Simulation summary

## atomic F on the stepped Mo(321) surface, the most weakly bound atom of an adsorbed layer of 5.4 F atoms/nm² (3 per cell), with the others left on the surface, most stable site
rev-vdW-DF2 results
vibrational frequency of F in the fixed host (lowest of three modes): 118 cm⁻¹
vibrational frequency of F in the fixed host (middle of three modes): 325 cm⁻¹
vibrational frequency of F in the fixed host (highest of three modes): 453 cm⁻¹

## CoSi2 [Fm-3m, cubic], germanium-on-silicon substitution
r²SCAN results
remark: not checked against measurements
solution energy (against bulk Ge and bulk Si): 0.77 eV

## Sc3As2 [Pnma, orthorhombic], r2SCAN-relaxed structure, b < a < c
r²SCAN results
product ρλ of resistivity and mean free path (constant mean free path, along a): 74.5 ×10⁻¹⁶ Ω m²
product ρλ of resistivity and mean free path (constant mean free path, along b): 17.1 ×10⁻¹⁶ Ω m²
product ρλ of resistivity and mean free path (constant mean free path, along c): 57.2 ×10⁻¹⁶ Ω m²
product ρλ of resistivity and mean free path (constant mean free path, from the conductivity's mean over directions): 33.5 ×10⁻¹⁶ Ω m²

## gaseous PS, name: phosphorus monosulfide
ωB97X-D3(BJ) results
zero-point energy: 0.050 eV
harmonic wavenumber: 809 cm-1

## monoclinic HfO2 [P21/c], P on O's site, on the O site with 3 Hf neighbours at a mean 2.08 Å, net spin 0 μB at charge +7 and 1 μB at charge +6
HISS results
remark: it has rearranged away from the named sites; one charge is never the lowest (negative U); an unsure charge correction; such values missed their lab check
emission width at 0 K (electron capture at charge +7): 0.42 eV

## amorphous Si3N4 with 4.3 NH2 and 4.3 NH per nm², reaction FC6H4NH2 → C6H5FN* + H* (by N-H scission, opening one of the surface's Si-N bonds), 1.16 nm² cell, gas at 10 Pa
transition-state theory on rev-vdW-DF2//r2SCAN+rVV10 results
remark: this method missed its lab check on sticking probabilities; a lower path may exist; its edge-sharing tetrahedra may be unusually reactive; one patch of a glass that a learned potential made; the adsorbed and transition states count from slightly different forms of the surface; the product can fall back, so it assumes a further step that takes 1 s; the slab has a lower form
log10 of the net rate per site in s⁻¹, ignoring competing reactions (150 °C): -9.3
log10 of the net rate per site in s⁻¹, ignoring competing reactions (250 °C): -8.7
log10 of the net rate per site in s⁻¹, ignoring competing reactions (350 °C): -9.5
log10 of the net rate per site in s⁻¹, ignoring competing reactions (450 °C): -10.1

## α-GaN, gallium monovacancy adjacent to a nitrogen monovacancy, charge +1, spin 1/2, about C1 symmetry, nucleus: N with 4 Ga at 1.95 Å, 2.98 Å from the atom with the most spin
DD-PBE0 on HSE06 geometries results
isotropic ¹⁴N hyperfine coupling a: 3.90 MHz
axial ¹⁴N hyperfine coupling b (A∥ = a + 2b): 2.26 MHz
quadrupole coupling eQVzz/h of ¹⁴N: -0.13 MHz
net spin on the atom (in its Voronoi cell): 0.039 electrons

## B-Lu co-doped wurtzite AlN with 16.7% B and 16.7% Lu on the cation sites, fully relaxed, single Al32B8Lu8N48 SQS
GGA-PBEsol results
remark: not checked against measurements
lattice constant a: 3.162 Å
lattice constant c: 4.915 Å

## single Mo adatom on the Cu(100) surface whose outermost layer is one-quarter Mg
r2SCAN+rVV10 results
remark: this method missed its lab check on metal adatoms; the adatom is metastable, as it's lower once it enters or rearranges the surface; the added element's arrangement is assumed
adsorption energy from the free atom (negative if bound): -2.544 eV

## hydroxylated hexagonal La2O3(0001) at a coverage of 10.0 OH per nm², band of the bend of OH bonded to three La (the highest in wavenumber of 6 such; one mode per cell), lateral cell size 1.2 nm²
r2SCAN+rVV10 results
remark: such values missed their lab check in r2SCAN+rVV10; one of several forms of this termination
harmonic wavenumber: 1093 cm-1
harmonic wavenumber with D in place of H: 777 cm-1

## subsurface interstitial F under the Ru(0001) surface, 1.7 F atoms/nm², most stable site 2.15 to 4.3 Å deep
RPBE on rescaled rev-vdW-DF2 geometries results
remark: the same calculation in rev-vdW-DF2 missed its lab check on pure metals
absorption energy (F taken from gaseous HF minus ½ H2, negative if exothermic): 6.29 eV
energy relative to F on the surface: 6.43 eV

## the gas-phase dissociation Zr(O)H2 → ZrH2 + O
ωB97M-V//ωB97X-D3(BJ) results
remark: not checked against measurements
bond dissociation energy at 0 K: 7.85 eV

## amorphous InGaZnO4 of low density (4.75 g/cm³), Zn atom (bonded to 5 O; 2.47 Å from the defect) at interstitial H (charge -1; as a hydroxyl; nearest metals Ga at 2.5 Å, Zn at 2.5 Å, Ga at 2.9 Å, Zn at 2.9 Å and Zn at 3.2 Å)
r²SCAN results
remark: such values missed their lab check; a learned potential made the glass; metals trap two of the electrons, and in HSE06 such forms are almost never as stable as charge +1; includes a lasting rearrangement of the glass
quadrupole coupling C_Q of ⁶⁷Zn: -17.4 MHz
field-gradient asymmetry η: 0.87

## gaseous Al(O2CH), name: (formato)aluminium
B2GP-PLYP-D3(BJ)//ωB97X-D3(BJ) results
remark: not checked against measurements
vertical ionization energy: 8.50 eV
adiabatic ionization energy: 8.20 eV

## polar dissociation of an isolated Sc(NH2)3 molecule to Sc(NH2)2⁺ and NH2⁻ by electron impact
PBE0-D3(BJ)//ωB97X-D3(BJ) results
remark: not checked against measurements
thermochemical threshold energy at 0 K: 9.42 eV

## monoclinic Ga2O3, carbon-on-oxygen substitution adjacent to a nitrogen-on-oxygen substitution, charge -1, at a 3-fold site of O, C1 but nearly Cs symmetry, local vibrational mode: the highest of 2
PBEsol at r2SCAN's lattice results
remark: its lab check passed, but had no case like this; may lie within the host's longitudinal optical band
harmonic wavenumber: 809 cm-1